Simulation summary

crystal & theory & ΔE_v (AgGaS2 relative to LiRhO2) [eV] & ΔE_c (AgGaS2 relative to LiRhO2) [eV] \\
\hline
AgGaS2 (101) deposited on LiRhO2 (10-14) & r2SCAN+rVV10 with HSE06 band edges & 0.497 & -0.614 \\